Calculated properties

compound	system	method	d(P–Si) at the TS (bond formed) [Å]	d(H–H) at the TS (bond formed) [Å]	R(P-H) in the transition-state geometry, bond broken [Å]	R(Si-H) in the transition-state geometry, bond broken [Å]	minimum possible magnitude of the imaginary frequency at the saddle point [cm-1]
stepped H-covered Si(001)-(2×1) with SB steps of the nonrebonded type	reaction PH3(g) + H* → PH2* + H2(g) (exchange with a surface group; the two bonds swap partners) at a surface Si atom at a step's edge, slab model with a 4.73 nm² lateral cell	r2SCAN+rVV10	2.28	1.33	1.50	1.83	1304